DFT results

Q: What does r2SCAN ΔSCF on r2SCAN+rVV10 geometries give for a Hf atom (in C11H24HfN3; bonded to 3 N and 5 C, and to O of the surface) of reacted HfCp(NMe2)3 (turned into C11H24HfN3 (with H from the slab, on Hf and O)) on (001)-oriented monoclinic HfO2 after surface hydroxylation (7.6 × 10¹⁴ OH/cm² in bridging sites) (coverage = 0.95/nm2) (remark: its lab check passed, but had no case like this; other products may be lower; less sure for a transition metal in a compound)?
A: The EB(Hf 4f7/2) − EB(substrate Hf 4f7/2) is 0.40 eV, the Hf 4f7/2 initial-state shift vs. the substrate line is 0.66 eV and the final-state (screening) contribution to the Hf 4f7/2 binding energy shift from the substrate line is -0.26 eV.